At the DD-RSH-CAM level, a Ge_Se center in S3 Se1 Zn4 [P4̄3m] (chemically ordered alloy) shows a zero-phonon transition energy for electron capture by the q = +1 defect of 2.18 eV, a Franck–Condon relaxation energy on electron trapping by the +1 charge state of 0.63 eV, a mean phonon energy ħω for electron capture at q = +1 of 23 meV, a lower bound on the Huang–Rhys factor S for electron capture in charge state +1 of 28.1, a classical barrier for nonradiative electron capture in the +1 charge state of 0.94 eV and an Eem (radiative e⁻ capture, initial charge +1) of 1.54 eV. According to r²SCAN+rVV10 with HSE06 band edges, an Ir_Zn center in MgZnSe₂ (magnesium zinc selenide) [P4̄m2] (chemically ordered alloy) has a zero-phonon transition energy for electron capture by the q = +1 defect of 1.88 eV, a Franck–Condon relaxation energy on electron trapping by the +1 charge state of 0.42 eV, a mean phonon energy ħω for electron capture at q = +1 of 25 meV, a lower bound on the Huang–Rhys factor S for electron capture in charge state +1 of 16.6, a classical barrier for nonradiative electron capture in the +1 charge state of 1.30 eV and an emission linewidth at 300 K for electron capture by the +1 charge state of 0.36 eV.